At the transition-state theory on r2SCAN+rVV10 level, one Ne atom in a-SiOC (9 at.% C, H-free, Si42C10O64 supercell) (remark: not checked against measurements; the glass is a bond-switching model; uncertain by an order of magnitude or more; a real film may be far more permeable; in some cells the top is approximate, as no saddle converged) shows a log10 permeability in mol/(m s Pa) at 25 °C (dilute-gas limit, median of 5 cells) of -16.5, a log10 permeability in mol/(m s Pa) at 200 °C (dilute-gas limit, median of 5 cells) of -15.4, a log10 permeability in mol/(m s Pa) at 400 °C (dilute-gas limit, median of 5 cells) of -14.9 and a log10 permeability in mol/(m s Pa) at 900 °C (dilute-gas limit, median of 5 cells) of -14.2.